Si dangling bond (backed by two Si and one O) with P in place of the Si near the interface of HfO2 on Si(001), at a depth of 0.5 Å in Si, measured from interface 1 between its upper (001) face and HfO2 / HISS (remark: one site in one model; shallow levels aren't counted) / stable charge with the Fermi level at the VBM of Si: 0.00 e / stable charge with the Fermi level at the CBM of Si: -2 e
interstitial H near the interface of HfO2/SiO2 on Si(001), within the amorphous SiO2 layer, 1.6 Å from its boundary with the upper (001) face of Si (interface 1), q = +1: bound to 1 Si, q = -1: bound to 1 Si / HISS (remark: one site in one model; shallow levels aren't counted; probably a metastable form) / stable charge with the Fermi level at the VBM of Si: 1 e / stable charge with the Fermi level at the CBM of Si: -1 e
single Si vacancy in the near-interface region of SiO2 on (110)-oriented Si, d = 8.6 Å into Si from interface 1, 4 bonded Si neighbours / HISS (remark: one site in one model; shallow levels aren't counted) / stable charge with the Fermi level at the VBM of Si: 2 e / stable charge with the Fermi level at the CBM of Si: -2 e
Si4O5N2 on Si(001), Si dangling bond (backed by three Si, a centre of the Pb family) near the interface, 0.9 Å into the Si from interface 1 / TASK (remark: one site in one model; shallow levels aren't counted) / stable charge with the Fermi level at the VBM of Si: 0.00 e / stable charge with the Fermi level at the CBM of Si: -1 e
H_i in the interfacial region of Si3N4 on Si(001), 0.3 Å into the Si from interface 2, bonded to 1 N at charge +1, bonded to 1 N at charge -1 / DFT-HSE06 (remark: one site in one model; shallow levels aren't counted; the H stays a proton, with its electrons on the stack's own atoms) / stable charge with the Fermi level at the VBM of Si: 1 e / stable charge with the Fermi level at the CBM of Si: 0.00 e
a Si dangling bond (backed by two Si and one O) near the interface of Al2O3 on Si(001), 0.6 Å into the Si from interface 2, the lower (001) face of Si against Al2O3 / DFT-HSE06 (remark: one site in one model; shallow levels aren't counted) / stable charge with the Fermi level at the VBM of Si: 1 e / stable charge with the Fermi level at the CBM of Si: -1 e